SrAl2Ga2 (P-3m1)
functional: PBE
remark: doubtful: the k-mesh, or the interpolation on it, may be too coarse
cell volume per atom: 24.8 Å³/atom

layered perovskite Nb2Sr2O7 (Cmc2_1)
functional: SevenNet-l3i5 (machine-learned potential)
formation energy: -2.86 eV per atom

Al3Cu (I4/mmm)
functional: PBEsol
remark: without LO-TO splitting
highest Γ-point phonon frequency: 343 cm^-1

ZrHf2GeSi2N8 (C2), +1% uniaxial deformation along [010]
functional: PBEsol
remark: doubtful
harmonic average of the effective mass of holes over crystal directions: 1.428 m_0

Cd4STe2Se (Pmm2)
functional: LDA
harmonic average of the effective mass of holes over crystal directions: 0.120 m_0

Cd2NF (R-3m)
functional: PET-OMat-S (machine-learned potential)
cell volume per atom: 15.2 Å³/atom

MnCuOS (Pm)
functional: PBEsol
average first-shell bond length around the Mn site: 2.175 Å

In4P3As (P3m1)
functional: PBEsol
lowest optical phonon frequency at Γ (imaginary shown as negative): 39.51 cm^-1